{"compound": "(101) AuTi surface", "space_group": "P4/mmm, no. 123", "system": "outermost layer AuTi, subsurface AuTi", "method": "r2SCAN meta-GGA", "workfunction [eV]": 4.40}
{"compound": "ZrS1.256O0.744", "space_group": "P-3m1", "system": "random alloy", "method": "r²SCAN+rVV10", "remark": "The cell didn't keep the structure that is given, since its atoms lie 0.35 Å (rms) from their sites, so its values are those of a distorted form", "mean Zr–S bond distance in the given structure [Å]": 2.57, "mean Zr–O bond distance in the given structure [Å]": 2.11}